Relaxed structures from a DFT study of Rh on Al's site in Al4Sb3As (P-43m)

They can include metastable forms and reference structures, such as a clean host or a free molecule. Learned potentials proposed many of the starting structures, and made any amorphous part.

A periodic cell (Al47As12RhSb36, charge +1, atomic moments summing to 0.6 μB), relaxed in r2SCAN+rVV10:
96
Lattice="6.0351 12.0703 6.0351 6.0351 6.0351 -12.0703 -6.0351 12.0703 -6.0351" pbc="T T T"
Al 1.416 16.702 -13.553
Al 4.593 25.592 -13.506
As -0.006 12.074 -12.066
Sb 3.009 15.121 -12.097
As 6.036 24.138 -12.065
As -0.001 18.097 -12.05
Sb 3.029 21.124 -12.04
Al 4.63 10.576 -10.664
Al 1.45 13.512 -10.627
Al -1.458 16.638 -10.61
Al 4.582 16.662 -10.623
Al 1.451 19.549 -10.607
Al 7.471 19.56 -10.63
Al 4.598 22.706 -10.599
Al 7.48 25.59 -10.619
Sb 6.185 8.978 -9.123
Sb 3.06 12.039 -9.07
Sb 6.026 15.082 -9.061
Sb 9.024 18.086 -9.076
Sb 9.045 24.136 -9.053
Sb 6.027 27.167 -9.067
Sb -0.018 15.071 -9.017
Sb 3.017 18.099 -9.044
Sb 0.002 21.113 -9.042
Sb 6.035 21.12 -9.043
Sb 3.015 24.144 -9.043
Al 4.631 7.436 -7.519
Al 1.465 10.601 -7.496
Al 7.524 10.621 -7.47
Al 4.596 13.507 -7.484
Al 1.454 16.645 -7.472
Al 7.466 16.654 -7.484
Al 10.583 19.543 -7.513
Al 4.584 19.551 -7.475
Al 1.45 22.689 -7.475
Al 7.476 22.697 -7.475
Al 4.586 25.596 -7.48
Al -1.473 13.477 -7.438
Sb 3.058 9.029 -6.059
As 12.007 18.077 -6.075
As -0.002 6.035 -6.031
As 6.034 12.048 -6.042
As 0.028 12.06 -6.039
Sb 3.028 15.077 -6.034
Sb 9.024 15.067 -6.048
As 0.005 18.094 -6.033
As 6.03 18.101 -6.032
Sb 3.017 21.12 -6.031
Sb 9.041 21.108 -6.041
Sb -3.069 15.022 -5.878
Rh -4.655 13.422 -4.67
Al 1.449 7.471 -4.586
Al 4.597 10.606 -4.585
Al -1.473 10.663 -4.621
Al 1.466 13.512 -4.584
Al 7.477 13.501 -4.584
Al 10.587 16.635 -4.598
Al 4.591 16.653 -4.583
Al 1.455 19.547 -4.581
Al 7.472 19.548 -4.585
Al 4.583 22.693 -4.583
Al -1.418 16.667 -4.546
Sb -3.063 12.222 -3.071
Sb 3.005 6.002 -2.974
Sb -0.021 9.079 -3.026
Sb 3.029 12.062 -3.019
Sb 0.038 15.092 -3.006
Sb 6.036 15.081 -3.019
Sb -3.009 18.113 -3.013
Sb 3.027 18.107 -3.013
Sb 9.044 18.095 -3.024
Sb -0.014 21.109 -3.032
Sb 6.029 21.121 -3.016
Sb 3.006 24.135 -3.01
Al -1.458 7.484 -1.459
Al 1.451 10.624 -1.453
Al 1.429 22.682 -1.461
Al 1.414 4.54 -1.398
Al 4.589 7.473 -1.438
Al 4.593 13.514 -1.447
Al -1.419 13.556 -1.423
Al 1.471 16.671 -1.429
Al 7.476 16.652 -1.443
Al 4.585 19.56 -1.438
As 0.001 6.048 0.001
Sb 3.015 9.047 -0.007
As -0.003 12.062 -0.006
As 6.035 12.066 0.001
Sb 3.026 15.082 0.007
Sb 9.046 15.084 0.002
Sb 3 21.133 0
Al 4.584 10.62 1.44
Al 7.479 13.512 1.448
Al 1.454 7.487 1.452
Al 4.589 16.659 1.454
Sb 6.027 15.074 3.02

A periodic cell (Al47As12RhSb36), relaxed in r2SCAN+rVV10:
96
Lattice="6.0351 12.0703 6.0351 6.0351 6.0351 -12.0703 -6.0351 12.0703 -6.0351" pbc="T T T"
Sb 3.008 12.09 -15.091
Sb -0.002 15.152 -15.111
Al 1.463 16.733 -13.557
Al 4.585 25.592 -13.518
As -0.019 12.098 -12.076
Sb 3.002 15.116 -12.087
As 0.008 18.098 -12.053
As 6.043 24.158 -12.06
Sb 3.048 21.121 -12.038
Al 4.649 10.539 -10.643
Al 1.452 13.503 -10.609
Al -1.445 16.645 -10.609
Al 4.59 16.646 -10.609
Al 1.459 19.552 -10.615
Al 7.483 19.566 -10.621
Al 4.596 22.718 -10.606
Al 7.479 25.63 -10.622
Sb 6.208 8.893 -9.187
Sb -0.005 9.072 -9.056
Sb 3.061 12.016 -9.066
Sb 9 18.071 -9.102
Sb -0.027 15.061 -9.006
Sb 6.027 15.056 -9.046
Sb 3.014 18.09 -9.041
Sb 0.005 21.104 -9.038
Sb 6.035 21.128 -9.044
Sb 3.021 24.155 -9.041
Al 10.512 19.568 -7.585
Al 4.643 7.441 -7.536
Al 1.464 10.611 -7.481
Al 7.508 10.552 -7.518
Al 4.594 13.482 -7.48
Al 1.447 16.638 -7.469
Al 7.466 16.647 -7.486
Al 4.582 19.554 -7.481
Al 1.449 22.695 -7.479
Al 7.465 22.722 -7.481
Al 4.59 25.64 -7.497
Al -1.496 13.479 -7.424
Sb 3.063 9.02 -6.064
As 6.051 12.015 -6.057
As 11.948 18.217 -6.141
Sb 9.027 21.13 -6.052
Sb 3.007 3.036 -6.036
As -0.01 6.058 -6.046
Sb -3.043 9.116 -6.032
As 0.021 12.061 -6.026
Sb 3.033 15.068 -6.031
Sb 9.046 15.083 -6.04
As -0.015 18.058 -6.015
As 6.031 18.103 -6.037
Sb 3.009 21.114 -6.029
Sb -3.14 14.934 -5.854
Al 1.464 7.462 -4.58
Al 4.6 10.599 -4.591
Al -1.479 10.692 -4.572
Rh -4.605 13.235 -4.61
Al 1.458 13.517 -4.576
Al 7.481 13.498 -4.607
Al -1.471 16.595 -4.56
Al 4.589 16.66 -4.584
Al 10.615 16.713 -4.643
Al 1.431 19.541 -4.582
Al 7.469 19.564 -4.592
Al 4.574 22.709 -4.592
Sb 3.009 5.977 -2.971
Sb -0.012 9.075 -3.032
Sb 3.03 12.052 -3.021
Sb -2.944 12.28 -2.952
Sb 0.037 15.088 -2.983
Sb 6.035 15.074 -3.025
Sb -3.008 18.088 -3.007
Sb 3.029 18.122 -3.01
Sb 9.04 18.104 -3.033
Sb -0.005 21.124 -3.014
Sb 2.999 24.143 -3.019
Al 7.469 16.67 -1.458
Al 1.431 4.502 -1.378
Al 4.593 7.448 -1.44
Al -1.447 7.489 -1.446
Al 1.464 10.608 -1.444
Al 4.586 13.517 -1.449
Al 1.467 16.685 -1.434
Al 4.572 19.604 -1.438
Al 1.388 22.755 -1.441
Al -1.333 13.537 -1.336
As -0.003 6.025 -0.002
Sb 3.026 9.021 -0.004
As 0.051 12.034 0.05
As 6.032 12.068 0.001
Sb 3.026 15.093 0.005
Al 4.584 10.613 1.436
Al 7.474 13.529 1.442
Al 4.587 16.684 1.442
Al 1.453 7.462 1.453
Sb 6.016 15.092 3.006

A periodic cell (Al23As6RhSb18, charge +2), relaxed in HSE06 with forces of up to 0.12 eV/Å left:
48
Lattice="-6.0351 -6.0351 6.0351 -6.0351 6.0351 6.0351 -6.0351 0 -12.0703" pbc="T T T"
Sb -9.05 -0.043 -9.014
Al -7.456 1.393 -7.492
Sb -9.02 3.004 -6.063
As -6.031 -0.01 -6.017
Sb -9.092 -3.101 -5.942
Rh -10.663 -4.682 -4.676
Al -10.605 1.455 -4.587
Al -4.606 1.471 -4.564
Al -13.543 4.553 -4.553
Al -7.464 -1.453 -4.536
Sb -11.947 -3.125 -3.115
Sb -15.039 -0.048 -3.032
Sb -9.034 0.012 -3.025
Sb -3.022 0.003 -3.024
Sb -12.076 3.013 -3.001
Al -16.616 -1.475 -1.474
Al -10.542 -1.457 -1.454
Al -10.66 4.612 -1.46
Al -4.573 -1.445 -1.446
Al -13.512 1.397 -1.447
Al -7.462 1.46 -1.442
Sb -9.039 -3.041 0.015
As -12.036 -0.02 -0.031
As -6.023 -0.004 -0.005
Sb -9.033 3.06 -0.036
Al -13.514 -1.426 1.391
Al -7.457 -1.448 1.45
Al -10.585 1.451 1.408
Al -7.479 4.607 1.445
Al -4.578 1.426 1.471
Sb -15.143 0.105 2.943
Sb -12.096 -2.975 3.022
Sb -6.011 -3.046 3.004
Sb -9.038 0.002 2.997
Sb -12.025 2.998 3.008
Sb -6.043 3.019 3.002
Al -7.502 -4.557 4.56
Al -4.633 -1.48 4.62
Al -10.6 -1.442 4.575
Al -13.469 1.485 4.61
Al -7.487 1.457 4.568
Sb -9.057 -3.033 6.039
As -12.057 -0.012 6.027
As -6.027 0.021 6.027
Sb -9.047 3.009 6.028
As -6.056 6.005 6.005
Al -7.431 -1.477 7.424
Al -10.589 1.421 7.477

A periodic cell (Al23As6RhSb18, charge +1, net moment 1 μB), relaxed in HSE06:
48
Lattice="-6.0351 -6.0351 6.0351 -6.0351 6.0351 6.0351 -6.0351 0 -12.0703" pbc="T T T"
Sb -9.078 -0.041 -8.996
Al -7.47 1.43 -7.512
Al -10.669 -1.49 -7.405
Sb -9.037 3.032 -6.061
As -12.079 0.024 -6.013
As -6.037 0.025 -6.034
Sb -9.063 -3.063 -5.891
Rh -10.657 -4.686 -4.7
Al -13.486 -1.48 -4.605
Al -10.609 1.471 -4.575
Al -4.606 1.497 -4.579
Al -7.443 -1.419 -4.54
Sb -11.936 -3.114 -3.115
Sb -15.057 -0.034 -2.993
Sb -9.028 0.032 -3.017
Sb -3.053 0.019 -3.029
Sb -12.087 3.034 -2.998
Al -10.55 -1.467 -1.476
Al -10.651 4.655 -1.489
Al -4.58 -1.431 -1.433
Al -13.515 1.428 -1.42
Al -7.472 1.482 -1.44
Sb -9.025 -3.011 0.022
As -12.026 -0.013 -0.033
As -6.034 0.018 0.01
As -0.101 -0.023 -0.004
Sb -9.05 3.084 -0.043
Al -13.527 -1.399 1.399
Al -10.588 1.469 1.415
Al -1.511 -1.484 1.481
Al -7.459 -1.438 1.472
Al -4.595 1.444 1.494
Al -7.501 4.614 1.456
Sb -12.101 -2.956 3.019
Sb -6.032 -3.041 3.042
Sb -9.044 0.014 3.01
Sb -15.116 0.157 2.954
Sb -12.024 3.023 3.016
Sb -6.064 3.034 3.023
Al -7.542 -4.569 4.576
Al -10.617 -1.426 4.589
Al -13.472 1.498 4.611
Al -7.498 1.462 4.592
Al -4.603 4.592 4.598
As -12.072 0.006 6.047
Sb -9.081 3.001 6.044
Sb -9.077 -3.016 6.053
Al -10.608 1.425 7.51

A periodic cell (Al23As6RhSb18), relaxed in HSE06:
48
Lattice="-6.0351 -6.0351 6.0351 -6.0351 6.0351 6.0351 -6.0351 0 -12.0703" pbc="T T T"
Sb -9.102 -0.059 -8.983
Al -7.466 1.453 -7.553
Al -10.636 -1.54 -7.353
As -6.036 0.035 -6.07
Sb -9.041 3.042 -6.072
As -12.075 0.002 -6.003
Sb -9.027 -3.084 -5.809
Rh -10.629 -4.773 -4.76
Al -13.476 -1.512 -4.578
Al -7.414 -1.413 -4.563
Al -10.603 1.472 -4.581
Al -4.61 1.495 -4.613
Sb -11.899 -3.181 -3.181
Sb -3.072 0.014 -3.059
Sb -15.047 -0.047 -2.968
Sb -9.02 0.02 -3.025
Sb -12.083 3.038 -3.005
Al -10.563 -1.518 -1.528
Al -10.617 4.698 -1.545
Al -4.569 -1.441 -1.435
Al -13.509 1.446 -1.395
Al -7.475 1.48 -1.45
As -12.008 -0.034 -0.054
Sb -9.065 3.085 -0.065
Sb -9.012 -3.006 0.012
As -6.035 0.013 0.006
As -0.207 -0.013 -0.005
Al -13.536 -1.378 1.404
Al -10.587 1.461 1.404
Al -1.535 -1.492 1.471
Al -7.452 -1.448 1.476
Al -4.603 1.438 1.497
Al -7.504 4.593 1.451
Sb -12.101 -2.961 2.998
Sb -9.043 0.009 3.014
Sb -15.056 0.234 2.955
Sb -12.012 3.027 3.013
Sb -6.053 3.037 3.037
Sb -6.028 -3.046 3.06
Al -7.577 -4.583 4.561
Al -10.625 -1.437 4.591
Al -13.438 1.492 4.623
Al -7.486 1.45 4.603
Al -4.648 4.631 4.64
Sb -9.086 -3.018 6.06
As -12.061 -0.004 6.065
Sb -9.094 2.972 6.053
Al -10.605 1.407 7.535

A periodic cell (Al23As6RhSb18, charge -1, net moment 1 μB), relaxed in HSE06:
48
Lattice="-6.0351 -6.0351 6.0351 -6.0351 6.0351 6.0351 -6.0351 0 -12.0703" pbc="T T T"
Sb -9.078 -0.022 -8.999
Al -7.507 1.509 -7.494
Al -10.588 -1.54 -7.388
As -12.056 -0.02 -6.008
As -6.104 0.009 -6.042
Sb -9.076 3.088 -6.023
Sb -9.116 -3.211 -5.893
Rh -10.642 -4.884 -4.618
Al -7.529 -1.511 -4.61
Al -10.615 1.478 -4.577
Al -4.648 1.473 -4.624
Al -13.435 -1.548 -4.543
Sb -11.93 -3.208 -3.087
Sb -3.086 0.006 -3.088
Sb -6.02 -3.002 -3.009
Sb -15.01 -0.034 -3.002
Sb -9.057 -0.015 -3.026
Sb -12.066 3.085 -3.035
Al -10.639 -1.508 -1.494
Al -7.499 1.469 -1.475
Al -10.619 4.713 -1.505
Al -4.574 -1.443 -1.448
Al -13.499 1.497 -1.437
Sb -9.075 3.066 -0.051
Sb -9.046 -2.99 0.027
As -12.038 0.011 -0.029
As -6.041 0.02 -0.014
Al -1.445 -1.368 1.419
Al -10.607 1.471 1.435
Al -7.47 -1.427 1.464
Al -13.564 -1.325 1.458
Al -4.591 1.438 1.47
Al -7.493 4.577 1.45
Sb -12.109 -2.961 2.993
Sb -6.019 -3.006 3.021
Sb -9.043 0.024 3.033
Sb -6.031 3.026 3.029
Sb -15.011 0.239 3.089
Al -7.584 -4.558 4.485
Al -10.619 -1.446 4.597
Al -7.466 1.456 4.62
Al -13.411 1.501 4.707
As -6.168 -5.946 5.907
Sb -9.059 -3.016 6.048
As -12.016 -0.004 6.103
Sb -9.043 3.032 6.063
Al -10.558 1.44 7.537
Al -10.666 -1.374 10.633

A periodic cell (Al23As6RhSb18, charge -2, net moment 2 μB), relaxed in HSE06:
48
Lattice="-6.0351 -6.0351 6.0351 -6.0351 6.0351 6.0351 -6.0351 0 -12.0703" pbc="T T T"
Sb -9.039 0 -9.043
Al -7.447 1.534 -7.541
Al -10.553 -1.481 -7.421
As -6.051 0.025 -6.069
As -12.058 -0.005 -6.021
Sb -9.047 3.049 -6.035
Sb -9.127 -3.092 -5.891
Rh -10.673 -4.785 -4.663
Al -7.503 -1.455 -4.642
Al -10.612 1.476 -4.581
Al -4.603 1.462 -4.631
Al -13.455 -1.488 -4.518
Sb -11.916 -3.101 -3.107
Sb -3.054 0.004 -3.069
Sb -6.055 -3.005 -3.014
Sb -15.051 -0.004 -2.981
Sb -9.049 -0.006 -3.022
Sb -12.069 3.047 -3.016
Al -10.666 -1.459 -1.474
Al -4.577 -1.463 -1.463
Al -7.49 1.458 -1.462
Al -10.582 4.652 -1.494
Al -13.545 1.529 -1.392
As -0.104 -0.028 -0.097
Sb -9.043 -2.991 -0.009
As -12.075 0.02 0.008
As -6.032 -0.003 -0.014
Sb -9.072 3.019 -0.011
Al -1.445 -1.433 1.413
Al -4.567 1.432 1.439
Al -7.472 -1.454 1.46
Al -13.56 -1.382 1.494
Al -10.63 1.457 1.462
Al -7.488 4.561 1.451
Sb -12.071 -3.005 3.003
Sb -6.016 -3.004 3.043
Sb -9.047 0.002 3.031
Sb -15.08 0.133 3.028
Sb -6.02 2.993 3.003
Al -7.516 -4.606 4.546
Al -10.612 -1.464 4.604
Al -13.489 1.429 4.626
Al -7.47 1.45 4.605
Al -4.622 4.605 4.595
Sb -9.025 -3.014 6.048
As -12.042 -0.012 6.08
Sb -9.071 2.996 6.052
Al -10.601 1.429 7.533

A periodic cell (Al23As6RhSb18, charge -4), relaxed in HSE06:
48
Lattice="-6.0351 -6.0351 6.0351 -6.0351 6.0351 6.0351 -6.0351 0 -12.0703" pbc="T T T"
Sb -8.995 0.024 -9.107
Al -7.426 1.556 -7.565
Al -10.507 -1.446 -7.473
As -6.034 0.033 -6.092
As -12.061 -0.018 -6.04
Sb -9.053 3.022 -6.038
Sb -9.178 -3.084 -5.932
Al -7.522 -1.464 -4.716
Rh -10.701 -4.633 -4.649
Al -4.581 1.436 -4.638
Al -10.628 1.476 -4.592
Al -13.475 -1.463 -4.495
Sb -11.947 -3.067 -3.109
Sb -3.02 -0.003 -3.05
Sb -6.116 -3.015 -3.017
Sb -15.088 0.017 -2.976
Sb -9.071 -0.045 -3.039
Sb -12.074 3.028 -3.017
Sb -6.038 2.986 -3.037
Al -4.583 -1.497 -1.488
Al -10.746 -1.437 -1.459
Al -7.508 1.414 -1.474
Al -10.566 4.631 -1.506
Al -13.582 1.557 -1.378
Sb -9.063 -3.006 -0.053
As -18.048 0.01 0.007
As -12.127 0.039 0.044
As -6.034 -0.035 -0.028
Sb -9.085 2.97 0
Al -7.494 -1.486 1.443
Al -4.554 1.424 1.398
Al -7.496 4.52 1.447
Al -13.604 -1.398 1.528
Al -10.669 1.453 1.483
Sb -15.206 0.115 2.933
Sb -6.025 -3 3.049
Sb -9.067 -0.019 3.023
Sb -6.01 2.96 2.987
Al -7.419 -4.662 4.621
Al -10.62 -1.5 4.602
Al -13.574 1.336 4.556
Al -7.476 1.431 4.596
Al -4.632 4.591 4.61
Sb -8.997 -3.024 6.031
As -12.066 -0.042 6.063
Sb -9.079 2.975 6.051
Al -7.418 4.606 7.405
Al -10.641 1.418 7.524

A periodic cell (Al23As6RhSb18, charge -3, net moment 1 μB), relaxed in HSE06:
48
Lattice="-6.0351 -6.0351 6.0351 -6.0351 6.0351 6.0351 -6.0351 0 -12.0703" pbc="T T T"
Sb -9.022 0.014 -9.052
Al -7.461 1.55 -7.509
Al -10.517 -1.483 -7.423
As -6.035 0.041 -6.062
As -12.052 -0.021 -6.018
Sb -9.061 3.048 -6.013
Sb -9.099 -3.105 -5.909
Rh -10.752 -4.605 -4.665
Al -7.499 -1.455 -4.67
Al -10.619 1.478 -4.577
Al -4.582 1.466 -4.62
Al -13.461 -1.481 -4.487
Sb -11.966 -3.065 -3.023
Sb -6.073 -2.994 -3.002
Sb -15.065 0.017 -2.98
Sb -9.059 -0.026 -3.024
Sb -3.026 0.008 -3.046
Sb -12.061 3.051 -3.023
Al -4.569 -1.471 -1.461
Al -7.5 1.448 -1.469
Al -10.58 4.68 -1.518
Al -10.698 -1.432 -1.435
Al -13.535 1.55 -1.399
Sb -9.038 -2.989 -0.019
As -6.032 -0.008 -0.017
As -12.088 0.05 0.04
Sb -9.081 3.025 -0.02
Al -4.559 1.428 1.429
Al -7.488 4.548 1.45
Al -7.472 -1.461 1.464
Al -13.585 -1.362 1.514
Al -10.64 1.482 1.477
Sb -15.179 0.176 2.929
Sb -12.077 -3.008 3.003
Sb -9.053 0.004 3.031
Sb -6.014 2.979 2.997
Sb -6.015 -3 3.057
Al -7.452 -4.64 4.601
Al -10.611 -1.476 4.608
Al -13.544 1.39 4.572
Al -7.464 1.44 4.612
Al -4.617 4.6 4.596
Sb -9.005 -3.019 6.049
As -6.034 6.011 6
As -12.062 -0.015 6.06
Sb -9.063 2.992 6.062
Al -7.45 4.622 7.438
Al -10.621 1.431 7.525

A periodic cell (Al23As6RhSb18, net moment 2 μB), relaxed in HSE06:
48
Lattice="-6.0351 -6.0351 6.0351 -6.0351 6.0351 6.0351 -6.0351 0 -12.0703" pbc="T T T"
Sb -9.06 -0.031 -9.007
Al -7.507 1.457 -7.461
Al -10.615 -1.516 -7.42
Sb -9.026 -3.134 -5.96
As -12.06 -0.018 -6.017
As -6.059 0.01 -6.022
Sb -9.07 3.041 -6.029
Rh -10.681 -4.624 -4.651
Al -13.471 -1.51 -4.57
Al -7.478 -1.472 -4.572
Al -10.612 1.452 -4.577
Al -4.609 1.474 -4.581
Sb -12.002 -3.116 -3.006
Sb -15.053 -0.032 -3.019
Sb -9.046 -0.01 -3.02
Sb -3.038 0.007 -3.036
Sb -12.067 3.039 -3.033
Al -13.488 1.44 -1.469
Al -7.487 1.462 -1.462
Al -10.655 4.666 -1.498
Al -10.598 -1.472 -1.449
Al -4.57 -1.446 -1.442
Sb -9.06 3.073 -0.056
Sb -9.036 -3.011 0.027
As -12.037 0.007 -0.02
As -6.033 0.008 -0.006
Al -13.546 -1.382 1.419
Al -1.463 -1.438 1.448
Al -10.598 1.476 1.426
Al -7.493 4.589 1.445
Al -7.463 -1.441 1.467
Al -4.58 1.429 1.47
Sb -12.105 -2.969 3.008
Sb -6.023 -3.032 3.028
Sb -9.046 0.013 3.013
Sb -15.129 0.157 2.953
Sb -12.037 3.023 3.024
Sb -6.046 3.009 3.009
Al -7.505 -4.591 4.567
Al -10.612 -1.448 4.587
Al -7.477 1.442 4.598
Al -13.493 1.486 4.605
Al -4.598 4.59 4.572
Sb -9.052 -3.03 6.041
As -12.068 -0.001 6.037
Sb -9.052 3.009 6.046
As -6.062 6.027 6.002
Al -10.601 1.43 7.498

A periodic cell (Al23As6RhSb18, charge +2), relaxed in DD-RSH-CAM:
48
Lattice="-6.0351 -6.0351 6.0351 -6.0351 6.0351 6.0351 -6.0351 0 -12.0703" pbc="T T T"
Sb -9.055 -0.047 -9.009
Al -7.447 1.39 -7.498
Sb -9.011 2.999 -6.067
As -12.062 0.022 -6.039
As -6.034 -0.013 -6.017
Sb -9.106 -3.107 -5.932
Rh -10.663 -4.679 -4.679
Al -10.605 1.457 -4.59
Al -4.607 1.468 -4.565
Al -7.468 -1.457 -4.535
Al -13.534 4.556 -4.544
Sb -11.931 -3.136 -3.125
Sb -15.033 -0.052 -3.04
Sb -9.034 0.015 -3.024
Sb -3.015 0.003 -3.018
Sb -12.081 3.002 -2.995
Al -16.605 -1.47 -1.466
Al -10.538 -1.462 -1.455
Al -10.668 4.613 -1.465
Al -4.574 -1.445 -1.442
Al -13.519 1.392 -1.436
Al -7.462 1.463 -1.441
Sb -9.039 -3.045 0.016
As -12.036 -0.025 -0.034
As -6.023 0 -0.005
Sb -9.039 3.063 -0.039
Al -13.519 -1.422 1.387
Al -7.457 -1.448 1.445
Al -10.588 1.449 1.404
Al -7.478 4.607 1.441
Al -4.582 1.428 1.472
Sb -15.159 0.115 2.933
Sb -12.099 -2.972 3.016
Sb -6.013 -3.046 3
Sb -9.039 0.002 2.996
Sb -12.021 3.001 3.005
Sb -6.04 3.028 3.009
Al -7.495 -4.551 4.57
Al -4.643 -1.485 4.627
Al -10.606 -1.44 4.575
Al -13.472 1.489 4.603
Al -7.483 1.457 4.57
Sb -9.063 -3.032 6.039
As -12.062 -0.009 6.024
Sb -9.038 3.014 6.032
As -6.046 6.011 6.016
Al -7.423 -1.487 7.419
Al -10.591 1.421 7.472

A periodic cell (Al23As6RhSb18, charge +1, net moment 1 μB), relaxed in DD-RSH-CAM:
48
Lattice="-6.0351 -6.0351 6.0351 -6.0351 6.0351 6.0351 -6.0351 0 -12.0703" pbc="T T T"
Sb -9.079 -0.045 -8.999
Al -7.46 1.422 -7.516
Al -10.67 -1.493 -7.399
Sb -9.032 3.025 -6.069
As -12.077 0.027 -6.016
As -6.039 0.019 -6.03
Sb -9.07 -3.069 -5.876
Rh -10.662 -4.676 -4.691
Al -13.475 -1.485 -4.613
Al -10.609 1.473 -4.579
Al -4.61 1.494 -4.579
Al -7.448 -1.421 -4.537
Sb -11.921 -3.11 -3.11
Sb -15.054 -0.042 -3
Sb -9.03 0.037 -3.013
Sb -3.05 0.02 -3.029
Sb -12.094 3.026 -2.995
Al -10.548 -1.464 -1.468
Al -10.659 4.658 -1.494
Al -4.579 -1.433 -1.432
Al -13.524 1.423 -1.412
Al -7.47 1.486 -1.437
Sb -9.028 -3.011 0.026
As -12.03 -0.012 -0.032
As -6.036 0.015 0.007
As -0.086 -0.019 -0.002
Sb -9.057 3.087 -0.047
Al -13.536 -1.394 1.395
Al -10.591 1.47 1.414
Al -1.499 -1.479 1.476
Al -7.459 -1.438 1.47
Al -4.598 1.441 1.487
Al -7.499 4.612 1.452
Sb -12.106 -2.952 3.014
Sb -6.029 -3.04 3.04
Sb -9.047 0.014 3.013
Sb -15.122 0.171 2.953
Sb -12.026 3.024 3.015
Sb -6.056 3.034 3.019
Al -7.532 -4.573 4.581
Al -10.621 -1.428 4.592
Al -13.475 1.502 4.611
Al -7.495 1.466 4.592
Al -4.602 4.591 4.599
As -12.075 0.007 6.044
Sb -9.077 3.003 6.049
Sb -9.076 -3.018 6.053
Al -10.61 1.424 7.505

A periodic cell (Al23As6RhSb18), relaxed in DD-RSH-CAM:
48
Lattice="-6.0351 -6.0351 6.0351 -6.0351 6.0351 6.0351 -6.0351 0 -12.0703" pbc="T T T"
Sb -9.102 -0.061 -8.981
Al -7.464 1.457 -7.556
Al -10.635 -1.543 -7.349
As -6.038 0.035 -6.073
Sb -9.042 3.043 -6.074
As -12.075 0.001 -6.001
Sb -9.027 -3.085 -5.802
Rh -10.616 -4.775 -4.762
Al -13.472 -1.514 -4.574
Al -7.413 -1.41 -4.563
Al -10.604 1.472 -4.582
Al -4.614 1.495 -4.615
Sb -11.89 -3.191 -3.191
Sb -3.074 0.015 -3.061
Sb -15.047 -0.049 -2.967
Sb -9.022 0.02 -3.024
Sb -12.084 3.037 -3.004
Al -10.567 -1.522 -1.531
Al -10.618 4.702 -1.548
Al -4.57 -1.441 -1.434
Al -13.511 1.447 -1.392
Al -7.475 1.48 -1.449
As -12.008 -0.036 -0.057
Sb -9.066 3.087 -0.067
Sb -9.014 -3.005 0.012
As -6.035 0.014 0.006
As -0.208 -0.007 0.002
Al -13.539 -1.374 1.403
Al -10.588 1.459 1.401
Al -1.536 -1.493 1.469
Al -7.451 -1.448 1.475
Al -4.603 1.436 1.498
Al -7.504 4.593 1.45
Sb -12.104 -2.959 2.997
Sb -9.043 0.01 3.014
Sb -15.056 0.24 2.955
Sb -12.011 3.026 3.012
Sb -6.051 3.038 3.038
Sb -6.028 -3.047 3.061
Al -7.578 -4.585 4.561
Al -10.626 -1.437 4.592
Al -7.484 1.45 4.604
Al -13.437 1.493 4.625
Al -4.653 4.637 4.646
Sb -9.086 -3.017 6.061
As -12.062 -0.004 6.064
Sb -9.096 2.97 6.053
Al -10.605 1.404 7.535

A periodic cell (Al23As6RhSb18, charge -1, net moment 1 μB), relaxed in DD-RSH-CAM:
48
Lattice="-6.0351 -6.0351 6.0351 -6.0351 6.0351 6.0351 -6.0351 0 -12.0703" pbc="T T T"
Sb -9.077 -0.021 -8.998
Al -7.509 1.515 -7.491
Al -10.583 -1.541 -7.386
As -12.056 -0.024 -6.007
As -6.107 0.011 -6.043
Sb -9.081 3.09 -6.021
Sb -9.114 -3.217 -5.894
Rh -10.637 -4.908 -4.612
Al -7.531 -1.512 -4.616
Al -10.616 1.474 -4.578
Al -4.652 1.474 -4.626
Al -13.432 -1.549 -4.537
Sb -11.929 -3.213 -3.083
Sb -3.091 0.005 -3.091
Sb -6.02 -3 -3.011
Sb -15.009 -0.032 -3
Sb -9.057 -0.018 -3.026
Sb -12.064 3.086 -3.04
Al -10.646 -1.509 -1.495
Al -7.499 1.468 -1.475
Al -10.622 4.715 -1.504
Al -4.575 -1.443 -1.446
Al -13.495 1.503 -1.439
Sb -9.075 3.068 -0.053
Sb -9.048 -2.987 0.026
As -12.039 0.013 -0.031
As -6.042 0.021 -0.014
Al -1.445 -1.367 1.415
Al -10.608 1.472 1.433
Al -7.493 4.578 1.45
Al -7.469 -1.426 1.463
Al -13.564 -1.324 1.456
Al -4.589 1.437 1.469
Sb -12.11 -2.959 2.993
Sb -6.017 -3.003 3.022
Sb -9.042 0.027 3.032
Sb -6.032 3.024 3.027
Sb -14.999 0.237 3.101
Al -7.588 -4.556 4.48
Al -10.619 -1.445 4.597
Al -7.464 1.454 4.622
Al -13.404 1.507 4.715
As -6.174 -5.946 5.899
Sb -9.058 -3.014 6.049
As -12.014 -0.005 6.105
Sb -9.044 3.032 6.063
Al -10.558 1.44 7.539
Al -10.669 -1.374 10.631
